With r2SCAN, we obtain for bromellite (BeO) a wavenumber shift per unit pressure of the highest-lying mode of 3.1 cm-1/GPa, a Grüneisen constant of the highest-frequency vibration of 0.77, a minimum mode Grüneisen parameter γ_min (ω ≥ 50 cm-1) of 0.13 and a B0 of 226 GPa. When it is measured, the bulk modulus is 214 GPa (room temperature or extrapolated to static limit).
With r2SCAN, we obtain for ZnTiTeO₆ (space group P3̄1c, trigonal) a Fröhlich polaron constant α of conduction electrons of 2.92, a conduction-band polaron binding energy of 185 meV and an average longitudinal optical (LO) phonon energy of 63 meV.